α-cristobalite SiO<sub>2</sub>(101) surface with 4.9 single silanol groups per nm², band of the symmetric Si-C stretch of CH3 bonded to Si (mixed with the symmetric Si-O stretch of O bonded to two Si; one mode per cell) at the reacting site before the step O-SiMe3* + ZrCl4 → O-ZrCl3* + SiMe3Cl (earlier: SiMe3(NMe2) binds at O-H and loses NMe2 as HNMe2), A<sub>cell</sub> = 1.6 nm² | GGA-PBEsol (remark: not checked against measurements; less sure, as it couples to atoms that were held) | out-of-plane IR intensity per cell: 5.0 km/mol